SevenNet-l3i5 (machine-learned potential) run on LuScSe₂O₆F₂ (space group Pm) (remark: doubtful: the cell and its end members may not have kept one structure) finished: energy of mixing ΔE_mix (reference states: ScSeO₃F and LuSeO₃F, both in space group P21/m) = 6.462 meV per atom